Calculated properties

With r2SCAN molecular dynamics, we obtain for the recoil ejection of SiCl from the surface of clean Si(100)-p(2×2) (buckled dimers) + 0.8 HCl/nm² (9.184 eV center-of-mass recoil of SiCl along the outward normal, with its Si atom 1.94 Å below the highest atom and 3 Si-Si bonds to the substrate, cell area 1.18 nm², T = 0 K, one trajectory) a restoring force on SiCl at 126.62 fs of 0.63 eV/Å, a restoring force on SiCl at 170.62 fs of 0.44 eV/Å and a restoring force on SiCl at 234.42 fs of 0.26 eV/Å.